Simulation summary

Compound, Symmetry, Functional, Result
intermetallic Nb6IrAu, Pm-3, r²SCAN, interband ε2 (3 eV) 18; interband ε2 (5 eV) 10
titanium tantalum nitride (TiTaN2), P4/mmm, r²SCAN, plasma frequency 9.57 eV; rms Fermi velocity 9.20 ×10⁵ m/s; resistivity times mean free path 5.03 ×10⁻¹⁶ Ω m²; lowest plasma frequency 9.42 eV; highest plasma frequency 9.65 eV; resistivity times mean free path along best axis 5.02 ×10⁻¹⁶ Ω m²
yttrium tin sulfide (Y2SnS4), Fd-3m, r2SCAN+rVV10, bulk modulus 59 GPa
BaOTeZn, P63mc, r2SCAN+rVV10 shifted to the HSE06 gap, onset of direct absorption at 1 per μm 3.07 eV; calculated onset above band gap 0.02 eV; onset of direct absorption at 10 per μm 3.31 eV; direct absorption at 589 nm 0.00 per μm; efficiency of an ideal solar cell 0.5 μm thick by direct absorption 3.8 %
C4H14Cl4N2Pd, P21/c, r2SCAN+rVV10, field gradient Vzz (N) 1.43 ×10²¹ V/m²; field gradient's asymmetry (N) 0.33; quadrupole coupling size (N) 0.707 MHz; highest NQR line (N) 0.589 MHz
CaHfAu4, P4/mmm, r²SCAN, nearest neighbours (Au–Au) 2.82 Å; nearest neighbours (Hf–Au) 2.89 Å; nearest neighbours (Ca–Au) 3.01 Å
scandium iridium silicide (Sc3Ir2Si4), Pnma, r²SCAN, states at the Fermi level 0.38 per eV per atom
intermetallic LaY3Cu2, P4/mmm, r²SCAN, states at the Fermi level 0.95 per eV per atom
magnesium iron oxide (Mg5FeO6), C2/m, r2SCAN+U, Neel temperature 3.7 K; mean field temperature 5.4 K; Curie Weiss temperature -2.3 K; magnon bandwidth 0.96 meV; fastest magnon speed 0.42 km/s; slowest magnon speed 0.12 km/s
yttrium copper nitride (Y2CuN), Cmcm, r²SCAN, quadrupole coupling size (N) 0.521 MHz; highest NQR line (N) 0.418 MHz
BCdF6Na, C2, r²SCAN, field gradient Vzz (Na) -0.80 ×10²¹ V/m²; field gradient's asymmetry (Na) 0.32; quadrupole coupling size (Na) 2.01 MHz; highest NQR line (Na) 1.02 MHz; field gradient Vzz (Cd) 8.06 ×10²¹ V/m²; field gradient's asymmetry (Cd) 0.48
intermetallic LaPdAuSn2, I-4m2, r²SCAN, quadrupole coupling size (Pd) 25.5 MHz; highest NQR line (Pd) 7.64 MHz; field gradient Vzz (Sn) 9.24 ×10²¹ V/m²; field gradient's asymmetry (Sn) 0.61
strontium calcium manganese oxide (Sr3CaMnO6), R-3c, r2SCAN+U, "electrons per atom (filled shells, Mn 3d) 4.8; band centre from the valence band top (filled shells, Mn 3d) -3.29 eV; electrons per atom (filled shells, O 2p) 5.2; band centre from the valence band top (filled shells, O 2p) -1.44 eV"
C14H18BrNO3S, P-1, r2SCAN + SOC, valence spin splitting 0.00 meV; valence spin splitting coefficient α 0.00 eV Å; conduction spin splitting 0.00 meV; conduction spin splitting coefficient α 0.00 eV Å
Ca6Al2N, I4/mmm, r²SCAN, site moments (Al) 0.16 μB
Ba2Ni2Ga, R-3m, r2SCAN+rVV10, "electrons per atom (filled shells, Ba 5p) 6.0; band centre from the Fermi level (filled shells, Ba 5p) -14.21 eV; electrons per atom (filled shells, Ni 3d) 9.0; band centre from the Fermi level (filled shells, Ni 3d) -1.76 eV; electrons per atom (filled shells, Ga 4s) 1.4; band centre from the Fermi level (filled shells, Ga 4s) -6.88 eV"
magnesium indium aluminum telluride (MgInAlTe4), I-4, r2SCAN+rVV10, elastic constant (C16) 1.5 GPa
intermetallic Ba8RhAg2Au, P2/m, r²SCAN, states at Fermi level with spin-orbit coupling 0.67 per eV per atom
intermetallic Sr2CaPd2, Immm, r²SCAN, interband ε2 (0.5 eV) 33; interband ε2 (0.75 eV) 31; interband ε2 (1 eV) 25; interband ε2 (1.25 eV) 19; interband ε2 (1.5 eV) 18; interband ε2 (2 eV) 8.3
Ba2AsAt, R-3m, r2SCAN+rVV10, mean Bader basin volume (Ba) 30.8 Å³; mean Bader basin volume (As) 48.5 Å³; mean Bader basin volume (At) 59.8 Å³
NdCu4Al8, I4/mmm, r²SCAN, plasma frequency 4.42 eV; rms Fermi velocity 6.89 ×10⁵ m/s; resistivity times mean free path 18.2 ×10⁻¹⁶ Ω m²; lowest plasma frequency 4.35 eV; highest plasma frequency 4.57 eV; resistivity times mean free path along best axis 16.8 ×10⁻¹⁶ Ω m²
B6Ba2MnO12, R-3, r2SCAN+U, shear modulus 29.7 GPa; Young's modulus 77.4 GPa; Poisson ratio 0.30; density 3.94 g/cm³; hydrostatic bulk modulus 58.8 GPa; universal anisotropy index 4.0
boron monoselenide (BSe), Fmm2, r2SCAN + SOC, valence spin splitting 0.00 meV; conduction spin splitting 0.00 meV
SrCoPuO5, C2/c, r2SCAN+U, electron effective mass 4.00 m_e
ScTi4Se8, C2, r²SCAN, formation energy -1.5 eV/atom
CIn2La6N, Fm-3m, r²SCAN, elastic constant (C11) 128 GPa; elastic constant (C12) 32.6 GPa; elastic constant (C44) 41.3 GPa
EuGeRuSi, P21/m, r²SCAN, formation energy -0.8 eV/atom
intermetallic CaZn5Al7, Imm2, r²SCAN, interband ε2 (3 eV) 11; interband ε2 (5 eV) 2.5
C8H4BrN2OTl, P21/c, HSE, calculated band gap 3.0 eV
intermetallic ZrAuZn2, Cmcm, r²SCAN, mean Bader basin volume (Zr) 15.3 Å³; mean Bader basin volume (Au) 23.4 Å³; mean Bader basin volume (Zn) 14.6 Å³
iron aluminum silicide (FeAlSi2), Cmcm, r²SCAN, calculated band gap 0.0 eV
SrCaMgSbAs, Cmc21, r2SCAN+rVV10, hole mass (along c) 0.76 m_e; hole mass (along a) 0.80 m_e; hole mass (along b) 1.9 m_e